DFT results

Compound & Space group & System & Theory & Remark & Result \\
\hline
4H-silicon carbide & - & Si self-interstitial, 4H polytype, charge -1, spin 1/2, about C1 symmetry, nucleus: Si with 4 C at 1.82 to 1.91 Å and 1 Si at 2.48 Å, 2.48 Å from the atom with the most spin & DD-PBE0 on HSE06 geometries & this charge is never the stable one & site spin magnetisation (Voronoi-cell integration) 0.036 electrons \\
diamond cubic Si & Fd-3m & Ga on Si's site next to Zn on Si's site, charge 0, spin 1/2, about Cs symmetry, nucleus: Si with 1 Zn at 2.32 Å and 3 Si at 2.33 to 2.36 Å, 4.06 Å from the atom with the most spin & r2SCAN on HSE06 geometries & probably depends on the cell's size & site spin magnetisation (Voronoi-cell integration) 0.003 electrons \\
Si2N2O & Cmc21 & Ti on Si's site, charge -1, spin 1/2, about C1 symmetry, nucleus: Si with 1 O at 1.63 Å and 3 N at 1.67 to 1.74 Å, 3.01 Å from the atom with the most spin & hybrid DFT (HSE06) & - & site spin magnetisation (Voronoi-cell integration) 0.009 electrons; N$_{s}$↑ − N$_{s}$↓ in the atom's PAW sphere 0.003 electrons; l = 1 component of the spin population in the atom's PAW sphere 0.003 electrons; d contribution to the site's PAW-sphere spin magnetisation 0.001 electrons \\
beta-Si3N4 & P63/m & C on N's site next to P on Si's site, charge -1, spin 1/2, on the N site with 3 Si at a mean 1.74 Å, about Cs symmetry, nucleus: Si with 4 N at 1.71 to 1.75 Å, 2.91 Å from the atom with the most spin, mean of 2 alike & hybrid DFT (HSE06) & this charge is never the stable one & site spin magnetisation (Voronoi-cell integration) 0.009 electrons; N$_{s}$↑ − N$_{s}$↓ in the atom's PAW sphere 0.001 electrons; l = 1 component of the spin population in the atom's PAW sphere -0.001 electrons; d contribution to the site's PAW-sphere spin magnetisation 0.002 electrons \\
zinc-blende Si$_{0.5}$Ge$_{0.5}$ & - & Si-site vacancy paired with a substitutional C impurity at the Si site, an ordered alloy, charge -1, spin 1/2, about Cs symmetry, nucleus: C with 4 Ge at 2.07 to 2.09 Å, part of the defect, 4.51 Å from the atom with the most spin & hybrid DFT (HSE06) & the ground state is unsure; may be spin-contaminated & site spin magnetisation (Voronoi-cell integration) -0.035 electrons; N$_{s}$↑ − N$_{s}$↓ in the atom's PAW sphere -0.004 electrons; l = 1 component of the spin population in the atom's PAW sphere -0.014 electrons \\
low quartz (silica) & - & substitutional N impurity at the O site, charge 0, spin 1/2, about C1 symmetry, nucleus: Si with 3 O at 1.61 to 1.62 Å and 1 N at 1.70 Å, 1.7 Å from the atom with the most spin, mean of 2 alike & DD-PBE0 on HSE06 geometries & - & site spin magnetisation (Voronoi-cell integration) 0.009 electrons \\
hafnium oxide (HfO$_{2}$) & Pca2$_{1}$ & O-site vacancy, charge +1, spin 1/2, on the O site with 3 Hf at a mean 2.10 Å, about C1 symmetry, nucleus: Hf with 6 O at 2.10 to 2.20 Å, with the most spin & r2SCAN on HSE06 geometries & the electron may be partly the host's own & site spin magnetisation (Voronoi-cell integration) 0.254 electrons \\